Simulation summary

* FeRuSb4 [P2/m]: r2SCAN meta-GGA (remark: With all its spins parallel, the crystal lies 41 meV per spin above this order in r2SCAN, which is far less than in the model. So its spins don't follow the model, and none of these values can be relied on) fastest magnon speed 140 km/s
* HgCd3As2Br2 [Pmma]: r²SCAN+rVV10 field gradient Vzz (Hg) -79.6 ×10²¹ V/m², field gradient's asymmetry (Hg) 0.03, quadrupole coupling size (Hg) 745 MHz, highest NQR line (Hg) 373 MHz
* tetragonal PtRh₅ [No. 123]: r2SCAN meta-GGA field gradient Vzz (Pt) 1.99 ×10²¹ V/m², field gradient's asymmetry (Pt) 0.00
* Mn4In4Se5S5 [Cm]: r2SCAN meta-GGA Curie temperature 66 K, mean field temperature 125 K, Curie Weiss temperature -205 K, magnon bandwidth 13 meV
* tetragonal CoFeSrSi₂ [No. 119]: r²SCAN+SOC magnetic anisotropy constant -0.063 MJ/m³, magnetic anisotropy energy -0.017 meV per magnetic atom
* monoclinic WSrBa₂O₆ [No. 12], Nb on the W site, growth conditions giving the lowest defect formation energy: r²SCAN with HSE06 band edges (remark: further charges may be stable) formation energy with Fermi level at valence band top (charge -1) 2.06 eV
* SrSn₂As₂(0001) (R-3m)/ZrTe(10-11) (P-6m2) interface: r²SCAN+rVV10 work of separation 0.73 J/m², contact potential 0.08 eV
* orthorhombic Ir₂CoW [No. 38]: r²SCAN+SOC orbital moments (spins along b, Co) 0.055 μB